Within r2SCAN, a (100)-oriented slab of AuIn3 (roughly 10 Å in thickness, outermost In sites occupied by Cu) (remark: doubtful: the cells may differ in a second way, such as a distortion that only some of them made, so their differences needn't come from the stated change) is found to have a mean density of states in a window of roughly ±0.2 eV centred on EF of 0.445 states/eV per atom.
ScZrNi2 in Fm-3m was studied in r2SCAN, where its mean density of states in a window of roughly ±0.2 eV centred on EF equals 0.805 states/eV per atom and its mean Fermi velocity ⟨vF⟩ equals 4.139 10⁵ m/s.
Within HSE12s, the (110) Sc5Co4Sn surface in P4/mmm (d_slab = 4.3 Å) is found to have a mean density of states in a window of roughly ±0.2 eV centred on EF of 0.616 states/eV per atom and a spin polarization around the Fermi energy of -9.66 %.
the (100) TaRu2Ge surface in I4/mmm (d_slab = 10.3 Å) was studied in PBEsol, where its mean density of states in a window of roughly ±0.2 eV centred on EF equals 0.748 states/eV per atom.